Simulation summary

Compound; Space group; Case; Method; Remark; Result; measured
near-interface V_N, SiO₂ on the polar faces of Al₀.₂₅Ga₀.₇₅N; -; 1.3 Å into the Al0.25Ga0.75N from interface 1, the metal face, (0001), of Al0.25Ga0.75N against SiO2, total charge +2, reaction: H in the N vacancy → the vacancy + H on a nearby anion; HSE06 + transition-state theory with a kT/h prefactor; "one path at one site in one model; may include a change elsewhere in the stack; not checked against measurements"; "log10(kf/s⁻¹) with zero-point energy correction at 125 °C -5.1; log10(kf/s⁻¹) with zero-point energy correction at 400 °C 2.5; base-10 logarithm of the reverse rate constant (s⁻¹) including zero-point energy at 125 °C -12.5; base-10 logarithm of the reverse rate constant (s⁻¹) including zero-point energy at 400 °C -1.9"; -
CuAl2; I4/mcm; Co on Al's site, rich limits set by the pure elements or spontaneous vacancies, ignoring other compounds; PBEsol on r²SCAN geometries; not checked against measurements; "solution energy of Co under Cu-rich conditions, relative to bulk Co 0.50 eV; solution energy of Co under Al-rich conditions, relative to bulk Co 0.76 eV"; -
a-InGaZnO (In:Ga:Zn = 5:1:3); -; "Ga atom (bonded to 4 O; 3.81 Å from the defect) at an O vacancy (charge 0; the missing O was bonded to 3 In and 1 Zn; nearest metals Zn at 1.6 Å, In at 2.0 Å, In at 2.2 Å, In at 2.4 Å and In at 3.6 Å)"; HSE06 on r²SCAN geometries; "such values missed their lab check; a learned potential made the glass; it may ionize in a larger cell"; C_Q(⁷¹Ga) 14.7 MHz; -
sphalerite ZnSe; -; As at the Zn position (AsZn); DD-RSH-CAM; -; "(2+/+) double donor level above the valence band 0.49 eV; (2+/+) double donor level below the conduction band 2.59 eV; (+/0) donor level above the valence band 1.99 eV; (+/0) donor level below the conduction band 1.09 eV; (0/-) acceptor level above the valence band 2.55 eV; (0/-) acceptor level below the conduction band 0.53 eV"; ZnSe (F-43m): defect level above the valence band 110 meV (for As, acceptor)
gaseous AuMe(NH3); -; name: ammine(methyl)gold; ωB97M-V//ωB97X-D3(BJ); -; change in cation energy upon geometry optimization from the neutral structure -0.10 eV; -
HfO₂ in space group Pca2₁ (No. 29); -; (111) film, 0% biaxial strain, single domain, axis 1 = long axis, axis 3 ∥ P (fluorite reference); DFT-LDA; not checked against measurements; "C11 434 GPa; C22 420 GPa; C33 404 GPa; C23 141 GPa; C13 136 GPa; C12 174 GPa"; -
quartz (SiO₂); P3₂21; As–C defect pair (AsSi–CSi), charge 0, spin 1/2, about C1 symmetry, nucleus: O with 1 C at 1.39 Å and 1 Si at 1.66 Å, 3.94 Å from the atom with the most spin; r²SCAN on HSE06 geometries; "this charge is never the stable one; in a test radical the isotropic part was over 25% off the all-electron value"; "isotropic part of the ¹⁷O hyperfine tensor -6.17 MHz; ¹⁷O anisotropic hfi parameter (A∥ − a)/2 -7.40 MHz"; -
gaseous W(CO)5; -; name: pentacarbonyltungsten; binary-encounter-Bethe (BEB) theory on Hartree-Fock orbitals with an ωB97M-V threshold; "not checked against measurements; its ionization threshold is unsure; Hartree-Fock's electronic state may differ from DFT's"; "⟨σ_ion v⟩ for Maxwellian electrons at kT_e = 2 eV 1.1e-15 m³/s; ⟨σ_ion v⟩ for Maxwellian electrons at kT_e = 3 eV 5.9e-15 m³/s; ⟨σ_ion v⟩ for Maxwellian electrons at kT_e = 5 eV 2.8e-14 m³/s; ⟨σ_ion v⟩ for Maxwellian electrons at kT_e = 10 eV 1.2e-13 m³/s"; -
Sn-substituted perovskite BaTiO₃ (3 Sn on Ti sites per 8 formula units); -; stress-free SQS, one configuration, sp. gr. Cm, pseudocubic c ≥ b ≥ a; PBEsol on r²SCAN+rVV10 geometries; this method missed its lab check; "ion-clamped dielectric constant in the a direction 5.35; high-frequency dielectric constant along b 5.30; optical-frequency dielectric constant for E ∥ c 5.30"; -
gas-phase reaction BH3(NMe3) → BH3 + NMe3; -; -; a collision-limit estimate on CCSD(T)//PBE0-D3(BJ); not checked against measurements; "log10 k∞ (s⁻¹), upper bound, 200 °C 1.2; log10 k∞ (s⁻¹), upper bound, 300 °C 4.2; log10 k∞ (s⁻¹), upper bound, 400 °C 6.3"; -
β-Ga₂O₃; -; Re at the Ga position (ReGa), 4i site, CN = 6 (O), mean d = 2.00 Å; r2SCAN meta-GGA; -; "Bader charge on Re for defect charge state q = +4 3.12 e; Bader charge on Re for defect charge state q = +3 2.88 e; Bader charge on Re for defect charge state q = +2 2.61 e; Bader charge on Re for defect charge state q = +1 2.29 e"; -
vapor-phase conversion of Rh(CH₂CHCH₂)(CO)₂ and Si₂H₆ into RhH(CO)₂ and CH₂CHCH₂SiH₂SiH₃ by exchange of ligands; -; -; r²SCAN-D4//ωB97X-D3(BJ); not checked against measurements; ΔH_rxn at 298 K 129.4 kJ/mol; -